Relaxed structures from a DFT study of an O vacancy near the interface of amorphous SiO2 on monolayer MoS2

They can include metastable forms and reference structures, such as a clean host or a free molecule. Learned potentials proposed many of the starting structures, and made any amorphous part.

A reaction's end (H10Mo16O86S32Si41), relaxed in r2SCAN+rVV10:
185
Lattice="12.6898 0 0 0 10.9897 0 0 0 22.2049" pbc="T T T"
S 2.62 2.73 1.477
S 5.795 2.724 1.479
S 8.967 2.716 1.474
S 12.139 2.722 1.471
S 1.038 5.475 1.48
S 4.209 5.469 1.491
S 7.373 5.461 1.488
S 10.553 5.468 1.477
S 2.632 8.215 1.516
S 5.793 8.216 1.484
S 8.967 8.22 1.482
S 12.126 8.207 1.494
S 1.035 10.964 1.485
S 4.204 10.964 1.481
S 7.375 10.961 1.479
S 10.553 10.955 1.474
Mo 1.036 1.808 3.033
Mo 4.208 1.81 3.031
Mo 7.382 1.804 3.034
Mo 10.553 1.802 3.03
Mo 5.791 4.549 3.045
Mo 8.97 4.546 3.033
Mo 2.621 4.556 3.042
Mo 12.139 4.556 3.029
Mo 1.029 7.297 3.048
Mo 7.384 7.299 3.034
Mo 10.545 7.296 3.041
Mo 8.962 10.043 3.034
Mo 12.138 10.044 3.038
Mo 5.792 10.051 3.041
Mo 4.218 7.294 3.051
Mo 2.622 10.059 3.05
S 2.621 2.72 4.593
S 5.795 2.715 4.596
S 8.97 2.716 4.59
S 12.14 2.728 4.571
S 1.027 5.464 4.6
S 4.208 5.463 4.606
S 7.386 5.465 4.594
S 10.549 5.461 4.59
S 2.621 8.218 4.602
S 5.807 8.215 4.595
S 8.96 8.212 4.593
S 12.13 8.214 4.602
S 1.028 10.973 4.601
S 4.209 10.983 4.591
S 7.38 10.964 4.596
S 10.545 10.953 4.576
H 4.34 8.571 6.94
O 10.903 1.557 7.041
H 12.064 6.873 7.183
O 4.369 9.466 7.289
H 10.629 0.693 7.36
O 11.221 4.089 7.691
H 10.149 8.28 7.715
O 9.5 9.003 7.735
O 11.332 6.769 7.8
O 0.629 2.519 7.875
Si 11.681 2.578 8.015
O 6.942 9.506 8.051
Si 5.407 9.77 8.49
Si 11.212 5.388 8.662
O 3.034 1.845 8.847
Si 8.252 8.863 8.752
O 5.198 0.325 8.905
O 7.943 7.324 9.143
Si 1.483 2.058 9.181
O 5.457 2.89 9.157
O 7.233 4.777 9.326
O 4.748 5.433 9.335
H 3.803 5.245 9.361
O 9.781 5.458 9.38
Si 4.511 1.641 9.502
O 11.339 2.196 9.574
O 0.769 0.679 9.71
O 12.459 5.259 9.692
Si 8.287 5.902 9.794
O 5.1 8.818 9.765
Si 5.787 4.305 9.861
O 8.547 9.684 10.118
O 11 10.676 10.324
Si 12 0.954 10.397
O 1.259 3.157 10.369
O 2.262 5.459 10.631
Si 0.845 4.673 10.752
Si 9.519 10.599 10.996
O 8.93 1.129 11.094
O 4.375 1.655 11.126
Si 4.271 8.918 11.136
O 3.141 7.788 11.236
O 3.437 10.295 11.22
O 8.18 5.926 11.418
O 5.756 4.151 11.495
Si 3.19 6.25 11.709
H 4.569 5.847 11.82
O 12.304 1.362 11.935
O 10.643 5.853 12.014
Si 3.685 0.605 12.149
O 9.16 3.55 12.177
O 0.274 4.907 12.263
Si 8.529 2.069 12.361
Si 9.218 5.166 12.392
O 5.335 8.83 12.367
O 6.908 2.103 12.466
O 9.625 9.999 12.506
O 2.26 1.19 12.632
O 0.718 10.045 12.552
O 12.601 7.545 12.826
Si 0.746 0.658 12.854
Si 5.92 3.32 12.873
Si 11.977 6.043 12.902
O 2.536 6.025 13.168
O 4.678 0.15 13.358
Si 5.699 9.88 13.549
O 7.231 10.353 13.494
O 4.503 2.909 13.606
Si 0.592 8.807 13.583
O 9.053 1.27 13.685
Si 8.8 10.649 13.757
O 8.977 5.478 13.948
O 6.712 4.108 14.074
O 2.077 8.394 14.114
O 0.327 0.945 14.379
O 11.512 5.887 14.457
Si 2.578 6.905 14.505
O 12.495 9.397 14.894
O 5.52 9.16 14.978
Si 10.009 5.995 15.079
O 4.11 6.906 15.05
O 9.313 10.053 15.146
Si 3.966 2.997 15.159
O 2.728 4.017 15.275
O 9.431 7.456 15.482
O 1.549 6.271 15.585
Si 0.146 10.846 15.566
O 3.44 1.577 15.737
Si 6.731 3.842 15.682
Si 4.827 8.055 15.923
O 7.612 2.535 16.128
O 5.184 3.548 16.081
Si 9.286 8.873 16.246
Si 1.831 4.858 16.323
O 9.972 5.019 16.365
O 1.549 10.795 16.375
O 11.684 0.401 16.515
O 7.359 5.084 16.523
O 0.478 4.044 16.726
O 3.654 8.786 16.761
Si 2.571 0.927 16.943
O 5.918 7.489 16.99
O 7.919 9.109 17.117
O 10.576 8.954 17.201
Si 8.736 5.014 17.416
O 9.489 1.265 17.543
Si 8.197 2.219 17.629
O 2.643 5.143 17.705
O 1.748 2.033 17.785
Si 11.028 0.952 17.876
O 3.575 0.177 17.965
Si 0.527 3.077 18.05
Si 6.683 8.515 18.01
Si 3.848 9.584 18.154
O 11.84 2.285 18.334
O 8.68 3.642 18.268
H 6.512 0.871 18.351
O 8.974 6.278 18.368
O 5.46 9.5 18.517
O 7.064 1.615 18.605
Si 11.127 9.164 18.705
O 12.674 8.677 18.763
O 11.098 10.769 19.004
Si 2.065 5.205 19.235
O 2.744 8.955 19.156
O 0.917 4.034 19.307
O 7.372 7.97 19.369
O 1.461 6.666 19.517
Si 8.842 7.293 19.623
Si 1.319 8.274 19.607
O 10.094 8.334 19.655
O 3.228 4.967 20.331
H 3.621 4.094 20.402
O 8.885 6.535 21.04
O 0.998 8.788 21.101
H 8.135 6.002 21.321
H 1.706 8.711 21.753

A reaction's end (H10Mo16O86S32Si41), relaxed in r2SCAN+rVV10:
185
Lattice="12.6898 0 0 0 10.9897 0 0 0 22.2049" pbc="T T T"
S 2.379 2.71 1.575
S 5.549 2.705 1.575
S 8.722 2.699 1.568
S 11.898 2.704 1.566
S 7.134 5.448 1.578
S 0.796 5.458 1.576
S 3.964 5.452 1.582
S 10.311 5.451 1.571
S 2.39 8.192 1.616
S 5.549 8.194 1.581
S 8.723 8.203 1.577
S 11.89 8.191 1.583
S 0.791 10.944 1.578
S 3.959 10.945 1.586
S 7.132 10.943 1.574
S 10.308 10.938 1.568
Mo 0.794 1.789 3.129
Mo 3.964 1.797 3.133
Mo 7.137 1.787 3.129
Mo 10.309 1.784 3.123
Mo 2.379 4.537 3.137
Mo 5.548 4.533 3.135
Mo 8.727 4.529 3.126
Mo 11.896 4.538 3.123
Mo 0.787 7.279 3.145
Mo 7.14 7.283 3.131
Mo 10.304 7.279 3.134
Mo 2.371 10.034 3.146
Mo 5.553 10.026 3.135
Mo 8.719 10.026 3.13
Mo 11.893 10.028 3.132
Mo 3.975 7.274 3.152
S 2.376 2.706 4.692
S 5.554 2.704 4.692
S 8.728 2.699 4.685
S 11.896 2.712 4.664
S 0.784 5.446 4.697
S 3.965 5.44 4.7
S 7.142 5.447 4.687
S 10.305 5.444 4.682
S 2.379 8.196 4.705
S 5.564 8.194 4.697
S 8.718 8.195 4.691
S 11.886 8.198 4.696
S 7.137 10.948 4.69
S 10.3 10.939 4.671
S 0.781 10.953 4.697
S 3.963 10.955 4.68
H 4.266 10.173 6.803
O 10.857 1.442 7.182
H 11.873 6.833 7.305
H 10.699 0.55 7.509
O 4.571 9.673 7.572
O 10.965 4.016 7.712
H 10.201 8.383 7.716
O 4.452 6.62 7.822
O 11.039 6.712 7.771
H 4.343 7.579 7.75
O 9.668 9.196 7.772
O 0.535 2.615 7.866
H 5.407 6.492 7.851
O 7.2 9.983 8.049
Si 11.59 2.57 8.068
Si 5.694 10.316 8.551
O 5.442 0.923 8.743
Si 10.888 5.34 8.651
O 3.015 1.962 8.776
Si 8.384 9.118 8.753
Si 1.475 2.226 9.142
O 7.949 7.586 9.068
O 9.387 5.4 9.266
Si 4.471 1.97 9.511
O 5.046 3.467 9.465
O 6.602 5.449 9.535
O 11.35 2.271 9.663
O 12.161 5.25 9.662
O 0.834 0.845 9.754
Si 8.039 6.155 9.805
O 5.571 9.526 9.948
O 2.014 5.854 10.248
O 8.703 9.77 10.195
O 1.309 3.385 10.28
Si 5.34 4.792 10.361
O 11.135 10.751 10.442
Si 12.08 1.07 10.479
Si 0.759 4.884 10.583
O 3.817 7.681 10.629
Si 3.464 6.137 10.943
O 9.055 1.222 11.133
O 4.351 1.605 11.083
Si 4.552 9.017 11.081
Si 9.645 10.691 11.087
O 3.433 10.164 11.328
O 8.161 6.129 11.423
O 5.808 4.437 11.89
O 10.641 5.904 11.918
O 12.404 1.497 12.008
Si 3.72 0.554 12.135
O 9.14 3.674 12.146
O 0.353 5.094 12.157
Si 9.201 5.293 12.335
O 6.954 2.196 12.379
Si 8.576 2.169 12.359
O 5.445 8.796 12.422
O 0.751 10.111 12.485
O 3.243 5.979 12.573
O 9.694 10.114 12.604
O 2.341 1.193 12.679
O 12.532 7.659 12.652
Si 11.974 6.146 12.8
Si 0.817 0.697 12.884
Si 6.062 3.364 13.056
O 4.764 0.158 13.315
Si 0.718 8.783 13.404
O 2.231 8.213 13.607
Si 5.75 9.885 13.591
O 7.278 10.381 13.608
O 9.036 1.387 13.724
O 4.691 2.83 13.733
Si 8.835 10.755 13.836
O 8.973 5.616 13.892
Si 2.825 6.734 13.937
O 6.927 3.969 14.3
O 0.403 0.885 14.424
O 11.517 6.003 14.358
O 1.644 5.975 14.785
O 0.103 9.264 14.844
O 4.154 6.855 14.873
Si 10.028 6.088 15.016
O 5.451 9.185 15.007
O 9.374 10.161 15.222
Si 4.144 2.889 15.26
O 2.87 3.838 15.281
O 9.461 7.537 15.462
Si 0.337 10.713 15.551
O 3.717 1.425 15.782
Si 4.791 7.971 15.847
Si 6.855 3.745 15.904
Si 1.82 4.851 15.945
O 5.284 3.514 16.244
O 10.058 5.072 16.272
Si 9.289 8.928 16.264
O 1.758 10.697 16.313
O 7.682 2.414 16.354
O 0.539 3.954 16.43
O 11.88 0.161 16.559
O 7.493 4.979 16.749
O 3.633 8.618 16.775
Si 2.747 0.825 16.925
O 5.934 7.383 16.857
O 7.875 9.097 17.067
O 2.406 5.551 17.291
O 10.53 8.953 17.277
O 9.678 1.141 17.509
Si 8.97 4.962 17.466
O 1.905 2.013 17.621
Si 8.455 2.148 17.766
Si 0.662 3.048 17.8
Si 11.219 0.843 17.854
Si 6.685 8.373 17.924
O 3.654 0.049 18.01
O 12.018 2.22 18.177
Si 3.86 9.436 18.158
O 9.073 3.567 18.275
O 9.266 6.189 18.449
O 5.46 9.289 18.528
H 6.876 0.865 18.74
O 12.678 8.562 18.748
Si 11.157 9.129 18.755
O 7.442 1.621 18.91
Si 2.13 5.303 18.887
O 1.06 4.07 18.992
O 11.249 10.735 19.059
O 7.426 7.771 19.231
O 2.734 8.885 19.179
H 4.082 4.294 19.318
O 1.506 6.606 19.579
Si 8.917 7.235 19.635
Si 1.314 8.209 19.63
O 3.517 4.99 19.66
O 10.107 8.347 19.731
O 8.86 6.544 21.089
O 0.937 8.739 21.104
H 8.073 6.055 21.346
H 1.601 8.651 21.8

A reaction's end (H10Mo16O86S32Si41), relaxed in r2SCAN+rVV10:
185
Lattice="12.6898 0 0 0 10.9897 0 0 0 22.2049" pbc="T T T"
S 2.4 2.699 1.572
S 5.571 2.694 1.572
S 8.744 2.688 1.565
S 11.919 2.693 1.563
S 0.817 5.447 1.573
S 3.985 5.442 1.579
S 7.155 5.437 1.575
S 10.332 5.44 1.568
S 2.411 8.182 1.612
S 5.571 8.184 1.578
S 8.745 8.193 1.575
S 11.911 8.181 1.581
S 0.812 10.934 1.576
S 3.981 10.934 1.583
S 7.154 10.932 1.571
S 10.33 10.927 1.565
Mo 0.816 1.779 3.126
Mo 3.986 1.786 3.13
Mo 7.159 1.776 3.126
Mo 10.331 1.773 3.12
Mo 2.4 4.527 3.134
Mo 5.569 4.522 3.132
Mo 8.748 4.518 3.123
Mo 11.917 4.528 3.12
Mo 0.809 7.268 3.142
Mo 3.997 7.263 3.148
Mo 7.162 7.272 3.128
Mo 10.325 7.268 3.131
Mo 2.393 10.023 3.143
Mo 5.575 10.015 3.133
Mo 8.741 10.016 3.128
Mo 11.915 10.017 3.129
S 2.397 2.695 4.689
S 5.575 2.693 4.689
S 8.75 2.688 4.682
S 11.917 2.701 4.661
S 0.806 5.435 4.694
S 3.987 5.43 4.697
S 7.163 5.436 4.684
S 10.327 5.434 4.678
S 2.4 8.185 4.701
S 5.585 8.183 4.694
S 8.74 8.185 4.689
S 11.908 8.187 4.693
S 0.803 10.942 4.693
S 3.984 10.945 4.677
S 7.159 10.937 4.687
S 10.323 10.929 4.669
H 4.265 10.164 6.801
O 10.847 1.448 7.181
H 11.863 6.838 7.303
H 10.691 0.555 7.505
O 4.565 9.67 7.576
O 10.958 4.021 7.712
H 10.193 8.389 7.718
H 5.388 6.477 7.843
O 4.434 6.611 7.826
O 11.029 6.717 7.77
H 4.329 7.571 7.756
O 9.66 9.201 7.774
O 0.527 2.618 7.866
Si 11.582 2.575 8.068
O 7.193 9.988 8.052
Si 5.686 10.319 8.554
O 5.432 0.925 8.742
Si 10.88 5.344 8.652
O 3.007 1.967 8.776
Si 8.377 9.122 8.755
Si 1.467 2.231 9.142
O 7.943 7.59 9.069
O 9.379 5.404 9.267
Si 4.462 1.973 9.511
O 5.039 3.47 9.466
O 6.595 5.453 9.535
O 11.342 2.275 9.663
O 12.154 5.256 9.662
O 0.826 0.85 9.755
Si 8.031 6.159 9.806
O 5.564 9.531 9.952
O 2.007 5.859 10.248
O 8.696 9.774 10.197
O 1.3 3.39 10.28
Si 5.332 4.795 10.361
O 11.128 10.755 10.444
Si 12.073 1.075 10.48
Si 0.752 4.889 10.584
O 3.811 7.685 10.63
Si 3.456 6.14 10.943
O 9.048 1.226 11.135
O 4.342 1.608 11.083
Si 4.545 9.021 11.084
Si 9.638 10.695 11.089
O 3.425 10.167 11.331
O 8.153 6.133 11.424
O 5.801 4.441 11.89
O 10.633 5.908 11.919
O 12.397 1.502 12.008
Si 3.712 0.558 12.136
O 9.133 3.678 12.148
O 0.345 5.099 12.157
Si 9.193 5.298 12.336
O 6.947 2.2 12.38
Si 8.569 2.173 12.361
O 5.437 8.799 12.425
O 0.742 10.115 12.486
O 3.236 5.983 12.574
O 9.687 10.119 12.606
O 2.333 1.197 12.681
O 12.524 7.663 12.653
Si 11.966 6.151 12.8
Si 0.809 0.702 12.885
Si 6.055 3.368 13.057
O 4.758 0.163 13.316
Si 0.71 8.788 13.405
O 2.223 8.217 13.608
Si 5.743 9.89 13.594
O 7.271 10.385 13.611
O 9.029 1.391 13.726
O 4.683 2.835 13.733
Si 8.828 10.759 13.838
O 8.966 5.622 13.892
Si 2.818 6.739 13.938
O 6.919 3.975 14.3
O 0.394 0.89 14.425
O 11.51 6.007 14.358
O 1.637 5.98 14.786
O 0.096 9.269 14.846
O 4.147 6.861 14.874
Si 10.022 6.093 15.017
O 5.443 9.191 15.01
O 9.367 10.165 15.224
Si 4.136 2.894 15.261
O 2.86 3.841 15.28
O 9.455 7.541 15.464
Si 0.33 10.717 15.552
O 3.712 1.43 15.784
Si 4.784 7.976 15.849
Si 6.846 3.752 15.905
Si 1.812 4.855 15.946
O 5.275 3.522 16.243
O 10.05 5.076 16.272
Si 9.282 8.932 16.265
O 1.752 10.701 16.311
O 7.672 2.419 16.355
O 0.531 3.959 16.432
O 11.876 0.164 16.562
O 7.485 4.985 16.75
O 3.626 8.621 16.777
Si 2.74 0.83 16.925
O 5.926 7.387 16.859
O 7.869 9.1 17.069
O 2.401 5.553 17.291
O 10.524 8.957 17.28
O 9.671 1.148 17.506
Si 8.963 4.968 17.467
O 1.897 2.017 17.62
Si 8.448 2.154 17.767
Si 0.655 3.053 17.801
Si 11.211 0.849 17.855
Si 6.678 8.377 17.926
O 3.646 0.053 18.011
O 12.011 2.225 18.179
Si 3.853 9.441 18.16
O 9.065 3.573 18.276
O 9.26 6.195 18.447
O 5.453 9.294 18.529
H 6.87 0.868 18.74
O 12.67 8.571 18.754
Si 11.148 9.135 18.758
O 7.437 1.624 18.911
Si 2.123 5.308 18.887
O 1.055 4.074 18.993
O 11.238 10.741 19.061
O 7.418 7.775 19.233
O 2.728 8.89 19.181
H 4.075 4.301 19.323
O 1.497 6.611 19.576
Si 8.91 7.238 19.636
Si 1.308 8.214 19.632
O 3.509 4.998 19.663
O 10.099 8.352 19.733
O 8.856 6.545 21.088
O 0.936 8.741 21.109
H 8.072 6.051 21.344
H 1.605 8.652 21.8

A reaction's end (H10Mo16O86S32Si41), relaxed in r2SCAN+rVV10:
185
Lattice="12.6898 0 0 0 10.9897 0 0 0 22.2049" pbc="T T T"
S 2.654 2.615 1.51
S 5.822 2.61 1.511
S 8.997 2.604 1.5
S 12.172 2.608 1.497
S 1.071 5.363 1.504
S 4.238 5.355 1.515
S 7.405 5.35 1.51
S 10.582 5.359 1.497
S 2.661 8.104 1.538
S 5.824 8.105 1.511
S 8.998 8.113 1.508
S 12.158 8.099 1.518
S 10.584 10.845 1.501
S 1.066 10.854 1.514
S 4.233 10.855 1.514
S 7.408 10.853 1.506
Mo 12.169 4.445 3.05
Mo 1.067 1.697 3.063
Mo 4.238 1.697 3.069
Mo 7.413 1.694 3.063
Mo 10.584 1.691 3.056
Mo 2.652 4.443 3.071
Mo 5.822 4.439 3.071
Mo 9 4.435 3.056
Mo 1.06 7.186 3.071
Mo 4.243 7.182 3.073
Mo 7.42 7.187 3.059
Mo 10.576 7.186 3.064
Mo 2.651 9.944 3.078
Mo 5.824 9.943 3.066
Mo 8.994 9.934 3.063
Mo 12.168 9.934 3.066
S 2.649 2.611 4.626
S 5.828 2.608 4.627
S 9.003 2.607 4.617
S 12.169 2.621 4.597
S 1.056 5.354 4.624
S 4.239 5.353 4.632
S 7.419 5.353 4.618
S 10.58 5.351 4.608
S 2.649 8.103 4.628
S 5.837 8.102 4.608
S 8.994 8.101 4.621
S 12.162 8.101 4.626
S 10.576 10.846 4.607
S 1.058 10.86 4.63
S 4.24 10.86 4.629
S 7.412 10.855 4.623
H 4.994 8.552 6.67
O 11.051 1.42 7.104
H 11.909 6.787 7.107
H 10.741 0.595 7.49
O 4.604 8.861 7.497
O 11.071 4.018 7.613
O 11.147 6.699 7.689
H 10.187 8.256 7.706
O 9.607 9.036 7.769
O 0.635 2.679 7.895
Si 11.69 2.583 8.02
O 7.093 9.697 8.049
O 5.001 0.282 8.524
Si 5.53 9.744 8.484
Si 10.988 5.329 8.567
Si 8.342 8.951 8.767
O 3.067 2.04 8.859
H 4.477 5.871 8.972
O 7.9 7.426 9.111
Si 1.523 2.279 9.205
O 9.543 5.392 9.245
O 6.965 4.949 9.272
O 4.356 4.976 9.301
Si 4.496 1.512 9.425
O 5.586 2.698 9.363
O 11.36 2.282 9.601
O 12.146 5.219 9.675
Si 8.125 5.966 9.74
O 0.848 0.879 9.754
Si 5.668 4.219 9.899
O 5.45 9.1 9.961
O 8.678 9.709 10.159
O 1.304 3.428 10.345
Si 12.065 1.075 10.436
O 11.09 10.775 10.37
O 1.763 6.026 10.548
Si 0.641 4.869 10.7
O 4.349 1.102 10.98
O 4.097 7.114 10.986
Si 9.607 10.669 11.037
O 8.98 1.187 11.11
Si 4.61 8.614 11.236
O 8.074 5.971 11.361
O 5.715 4.223 11.541
Si 3.081 5.954 11.499
O 3.401 9.682 11.497
H 3.507 4.575 11.567
O 12.373 1.471 11.977
O 10.534 5.966 12.004
Si 3.661 0.185 12.115
O 9.108 3.634 12.175
O 0.146 4.955 12.263
O 6.898 2.135 12.409
Si 8.523 2.132 12.355
Si 9.117 5.257 12.363
O 5.592 8.639 12.527
O 2.306 0.935 12.566
O 0.528 10.04 12.552
O 9.698 10.099 12.561
Si 0.747 0.631 12.865
Si 5.901 3.321 12.881
Si 11.862 6.084 12.924
O 12.523 7.563 12.904
O 2.703 6.258 13.034
O 4.702 10.966 13.348
O 4.491 2.838 13.559
Si 0.505 8.836 13.627
Si 5.806 9.806 13.632
O 7.287 10.404 13.559
O 9.045 1.367 13.703
Si 8.846 10.738 13.802
O 8.831 5.602 13.908
O 6.672 4.079 14.107
O 2.022 8.494 14.122
O 0.408 0.947 14.406
Si 2.592 7.008 14.425
O 11.371 5.888 14.463
O 12.444 9.433 14.954
Si 3.898 2.955 15.083
O 2.663 3.986 15.127
Si 9.868 6.053 15.065
O 4.071 6.996 15.106
O 5.618 9.165 15.096
O 9.338 10.147 15.203
O 1.507 6.26 15.378
O 9.355 7.532 15.488
Si 0.126 10.88 15.605
O 3.357 1.546 15.67
Si 6.63 3.831 15.717
Si 4.822 8.098 16.006
O 5.075 3.518 16.055
O 7.523 2.545 16.197
Si 1.784 4.869 16.156
O 9.805 5.063 16.338
Si 9.264 8.942 16.274
O 11.637 0.487 16.493
O 1.489 10.807 16.479
O 0.435 4.073 16.614
O 7.209 5.095 16.564
O 3.656 8.878 16.809
Si 2.535 0.967 16.942
O 5.88 7.532 17.112
O 10.566 8.984 17.217
O 7.901 9.175 17.155
Si 8.606 5.069 17.428
O 2.614 5.194 17.521
O 9.46 1.35 17.575
O 1.738 2.12 17.741
Si 8.144 2.266 17.688
Si 11.003 1.026 17.871
O 3.577 0.283 17.973
Si 0.503 3.155 17.973
Si 6.672 8.598 18.071
Si 3.851 9.695 18.191
O 11.831 2.356 18.312
O 8.593 3.711 18.305
O 8.866 6.352 18.354
H 6.509 0.881 18.453
O 5.464 9.613 18.56
O 7.049 1.638 18.693
Si 11.117 9.223 18.716
O 12.671 8.768 18.795
O 11.074 10.834 18.993
Si 2.088 5.283 19.067
O 0.906 4.152 19.192
O 2.739 9.095 19.203
O 1.526 6.754 19.366
O 7.37 8.082 19.438
Si 8.823 7.352 19.633
Si 1.335 8.339 19.594
O 10.093 8.374 19.663
H 3.717 4.165 20.118
O 3.287 5.023 20.121
O 8.895 6.553 21.029
O 1.012 8.711 21.131
H 8.18 5.957 21.27
H 1.733 8.604 21.764

A reaction's end (H10Mo16O86S32Si41), relaxed in r2SCAN+rVV10:
185
Lattice="12.6898 0 0 0 10.9897 0 0 0 22.2049" pbc="T T T"
S 0.831 0.026 1.571
S 3.995 0.028 1.569
S 7.168 0.026 1.561
S 10.348 0.019 1.556
S 2.412 2.781 1.567
S 5.588 2.774 1.563
S 8.762 2.769 1.558
S 11.935 2.774 1.56
S 0.833 5.527 1.571
S 3.999 5.522 1.578
S 7.171 5.515 1.566
S 10.352 5.519 1.563
S 2.427 8.269 1.607
S 5.585 8.271 1.567
S 8.763 8.272 1.562
S 11.928 8.261 1.575
Mo 0.83 1.859 3.123
Mo 4.001 1.862 3.119
Mo 7.176 1.857 3.118
Mo 10.347 1.853 3.114
Mo 2.412 4.605 3.133
Mo 5.59 4.6 3.124
Mo 8.765 4.599 3.116
Mo 11.933 4.607 3.119
Mo 10.341 7.349 3.123
Mo 0.826 7.351 3.137
Mo 4.014 7.352 3.138
Mo 7.178 7.354 3.114
Mo 2.416 10.111 3.139
Mo 5.585 10.105 3.124
Mo 8.756 10.095 3.114
Mo 11.932 10.097 3.122
S 0.82 0.033 4.689
S 4.004 0.042 4.682
S 7.174 0.028 4.677
S 10.335 0.015 4.657
S 2.415 2.77 4.684
S 5.591 2.769 4.68
S 8.765 2.768 4.676
S 11.93 2.778 4.66
S 0.82 5.518 4.691
S 4.007 5.514 4.683
S 7.18 5.521 4.675
S 10.341 5.515 4.673
S 2.419 8.273 4.694
S 5.605 8.274 4.678
S 8.753 8.266 4.676
S 11.924 8.268 4.687
H 4.51 6.349 6.936
O 10.841 1.449 7.178
H 11.847 6.822 7.309
H 10.701 0.547 7.486
H 4.542 8.691 7.461
O 4.581 9.67 7.475
O 10.943 4.013 7.721
O 4.656 6.887 7.726
H 10.195 8.357 7.732
O 11.017 6.706 7.784
O 9.661 9.169 7.78
O 0.518 2.622 7.869
O 7.198 9.965 8.041
Si 11.574 2.568 8.072
H 5.498 6.577 8.089
Si 5.666 10.266 8.503
O 5.391 0.872 8.682
Si 10.864 5.332 8.662
O 2.998 1.986 8.768
Si 8.371 9.102 8.753
Si 1.459 2.225 9.141
O 7.921 7.57 9.072
O 9.359 5.388 9.272
Si 4.461 1.922 9.482
O 5.074 3.413 9.468
O 6.555 5.458 9.54
O 0.825 0.839 9.747
O 11.338 2.26 9.666
O 12.138 5.246 9.673
Si 8.012 6.144 9.812
O 5.574 9.519 9.94
O 8.697 9.742 10.2
O 1.286 3.377 10.288
O 1.997 5.842 10.263
Si 5.326 4.736 10.379
O 11.129 10.735 10.433
Si 12.072 1.056 10.476
Si 0.735 4.873 10.594
O 3.868 7.616 10.607
Si 3.45 6.097 10.961
O 9.047 1.197 11.133
O 4.346 1.537 11.05
Si 4.567 8.975 11.062
Si 9.642 10.668 11.083
O 3.422 10.094 11.327
O 8.131 6.1 11.428
O 5.806 4.4 11.902
O 10.614 5.884 11.926
O 12.398 1.471 12.008
Si 3.713 0.497 12.11
O 9.119 3.649 12.145
O 0.329 5.078 12.167
Si 9.175 5.267 12.339
Si 8.565 2.14 12.359
O 6.942 2.158 12.383
O 5.457 8.755 12.408
O 0.731 10.081 12.482
O 2.339 1.15 12.649
O 3.23 5.957 12.588
O 9.702 10.094 12.602
O 12.504 7.636 12.668
Si 11.945 6.125 12.811
Si 0.815 0.668 12.875
Si 6.051 3.318 13.068
O 4.761 0.117 13.294
Si 0.697 8.761 13.41
O 2.21 8.19 13.612
Si 5.755 9.851 13.573
O 7.28 10.354 13.59
O 9.032 1.362 13.724
O 4.671 2.791 13.729
Si 8.835 10.728 13.83
O 8.942 5.587 13.895
Si 2.81 6.716 13.953
O 6.91 3.92 14.315
O 0.428 0.864 14.422
O 11.487 5.971 14.367
O 1.629 5.959 14.801
O 0.087 9.25 14.849
O 4.141 6.839 14.882
Si 9.997 6.056 15.022
O 5.462 9.155 14.993
O 9.364 10.132 15.217
Si 4.113 2.85 15.253
O 2.85 3.816 15.267
O 9.433 7.506 15.466
Si 0.314 10.7 15.554
O 3.664 1.389 15.765
Si 4.79 7.959 15.846
Si 6.825 3.698 15.92
Si 1.808 4.825 15.952
O 5.252 3.46 16.245
O 10.019 5.039 16.277
Si 9.28 8.903 16.262
O 7.654 2.372 16.378
O 0.522 3.934 16.434
O 1.707 10.677 16.365
O 11.829 0.167 16.522
O 7.455 4.938 16.762
O 3.634 8.624 16.764
Si 2.717 0.809 16.938
O 5.926 7.372 16.864
O 7.874 9.081 17.076
O 2.405 5.51 17.3
O 10.535 8.922 17.262
O 9.648 1.109 17.544
Si 8.935 4.932 17.475
O 1.896 2.01 17.636
Si 11.199 0.82 17.848
Si 8.427 2.119 17.794
Si 0.64 3.032 17.806
Si 6.679 8.363 17.93
O 3.644 0.043 18.013
O 12 2.196 18.174
Si 3.856 9.431 18.154
O 9.046 3.542 18.29
O 9.232 6.166 18.448
O 5.455 9.286 18.526
O 12.677 8.52 18.738
Si 11.16 9.096 18.741
H 6.848 0.842 18.777
O 7.413 1.601 18.941
Si 2.12 5.27 18.896
O 1.026 4.058 19
O 11.264 10.701 19.04
O 7.414 7.764 19.241
O 2.733 8.868 19.169
H 4.038 4.207 19.352
O 1.522 6.586 19.585
Si 8.905 7.218 19.636
Si 1.316 8.187 19.624
O 3.497 4.93 19.675
O 10.104 8.321 19.716
O 8.857 6.535 21.092
O 0.936 8.728 21.093
H 8.068 6.059 21.365
H 1.606 8.668 21.786
